Computed values

gaseous Zr(NEtMe), name: (ethylmethylamido)zirconium; binary-encounter-Bethe (BEB) theory on G0W0 levels//ωB97X-D3(BJ) (remark: not checked against measurements; a ground state's spin is unsure); total electron ionization cross section at 50 eV 18.7 Å²; total electron ionization cross section at 70 eV 18.8 Å²; total electron ionization cross section at 100 eV 17.7 Å²; total electron ionization cross section at 200 eV 13.5 Å²; total electron ionization cross section at 500 eV 7.71 Å²; total electron ionization cross section at 1000 eV 4.63 Å²
gaseous SnHMe2, name: hydridodimethyltin; binary-encounter-Bethe (BEB) theory on G0W0 levels//ωB97X-D3(BJ) (remark: not checked against measurements); total electron ionization cross section at 50 eV 11.4 Å²; total electron ionization cross section at 70 eV 11.6 Å²; total electron ionization cross section at 100 eV 10.8 Å²; total electron ionization cross section at 200 eV 8.08 Å²; total electron ionization cross section at 500 eV 4.53 Å²; total electron ionization cross section at 1000 eV 2.69 Å²
gaseous Mo(NCMe)2, name: bis(acetonitrile)molybdenum; binary-encounter-Bethe (BEB) theory on G0W0 levels//ωB97X-D3(BJ) (remark: not checked against measurements); total electron ionization cross section at 50 eV 19.4 Å²; total electron ionization cross section at 70 eV 20.4 Å²; total electron ionization cross section at 100 eV 19.8 Å²; total electron ionization cross section at 200 eV 15.7 Å²; total electron ionization cross section at 500 eV 9.23 Å²; total electron ionization cross section at 1000 eV 5.60 Å²
gaseous Cr(acac)2, name: bis(acetylacetonato)chromium; binary-encounter-Bethe (BEB) theory on G0W0 levels//ωB97X-D3(BJ) (remark: not checked against measurements); total electron ionization cross section at 50 eV 33.6 Å²; total electron ionization cross section at 70 eV 36.2 Å²; total electron ionization cross section at 100 eV 35.9 Å²; total electron ionization cross section at 200 eV 29.4 Å²; total electron ionization cross section at 500 eV 17.8 Å²; total electron ionization cross section at 1000 eV 10.9 Å²
gaseous ZrCl2(OMe), name: dichloro(methoxo)zirconium; binary-encounter-Bethe (BEB) theory on G0W0 levels//ωB97X-D3(BJ) (remark: not checked against measurements); total electron ionization cross section at 50 eV 15.6 Å²; total electron ionization cross section at 70 eV 16.4 Å²; total electron ionization cross section at 100 eV 15.8 Å²; total electron ionization cross section at 200 eV 12.5 Å²; total electron ionization cross section at 500 eV 7.27 Å²; total electron ionization cross section at 1000 eV 4.40 Å²